{"formula": "wurtzite GaN", "sg": "P63mc", "case": "+2% biaxial strain in the (0001) plane, other dimensions held", "xc": "HSE06+D3(BJ)", "calculated bandgap [eV]": 2.66, "experiment": "unstrained GaN (wurtzite, P63mc): band gap 3.4 eV (at Γ)"}